DFT (PBE) gives a neutral O-site vacancy (site 1 of 3) in SiGe3O8 in Immm (36-atom host supercell, chemical potentials taken from the elemental phases) a ΔEf of 4.3 eV.

r2SCAN+rVV10 predicts that a neutral Rb-site vacancy in cubic MgRbF3 (40-atom host supercell, chemical potentials taken from the elemental phases) has a ΔEf of 7.6 eV.

r2SCAN+rVV10 gives a neutral Mg vacancy in MgSnN2 in P3m1 (under -2% of biaxial strain in the (0001) plane, 36-atom cell, from the pure elements) (remark: doubtful: it includes the strain energy of another functional's geometry) a ΔEf of 6.6 eV.

PET-OMat-S (machine-learned potential) gives a neutral S-site vacancy (site 4 of 5) in ZnS in Cm (30-atom supercell, Zn-rich conditions) a ΔEf of 2.0 eV.